First-principles data

Crystal & Space group & System & Functional & Remark & Result \\
\hline
Au$_3$Nb$_{13}$ & Pmmm, #47 & neutral Au$_{\mathrm{Nb}}$ (site 3 of 6), 32-atom supercell, Nb-rich conditions & HSE06 & doubtful: it includes the strain energy of another functional's geometry & formation energy E$_f$ 0.8 eV \\
(0 1 0)-oriented Bi$_2$ScS$_4$Cl surface & C2/m, #12 & film thickness 3.9 Å & r2SCAN & - & E$_{vac}$ − E$_{CBM}$ 4.3 eV \\
Ta3Ag2 & I4/mmm & (110) surface, 9.5 Å film & PBEsol & - & workfunction 4.7 eV \\
W$_3$V$_3$Ge$_2$ & R32, #155 & - & r2SCAN & - & density of states within about 0.2 eV of the Fermi energy 0.384 states/eV per atom \\
KHSeO$_3$ & P$\bar{1}$, #2 & - & TASK & - & calculated E$_g$ (direct) 5.853 eV \\
HfPtPd2 & I4/mmm & (100) surface, 5.9 Å film & rev-vdW-DF2 & doubtful: it includes the strain energy of another functional's geometry & surface energy σ 2.3 J/m² \\
Be5Zn5S8Te2 & Cm & Cu substituting for Zn (site 3 of 5), 1 in 10 & RS-DDH & - & calculated gap between the highest occupied and lowest unoccupied levels 0.000 eV \\
Pd5Ag & Cmmm & (010) surface, 5.9 Å film & EAM (force field) & - & surface energy σ 1.7 J/m² \\
CaMg2Zn9 & C2/m & - & r2SCAN & - & calculated band gap 0.0 eV \\
FeZrScGe$_2$ & C2/m, #12 & - & r2SCAN & - & mean bond length at the Ge site for 3-fold coordination 2.451 Å \\
(1 0 0)-oriented ordered SrS$_{0.2}$Se$_{0.8}$ surface & I4/mmm, #139 & film thickness 8.7 Å & HISS & doubtful: it includes the strain energy of another functional's geometry & surface energy σ 0.8 J/m² \\
(1 0 0)-oriented PuOBr surface & P4/nmm, #129 & film thickness 8.1 Å & PBEsol & doubtful & workfunction 3.7 eV \\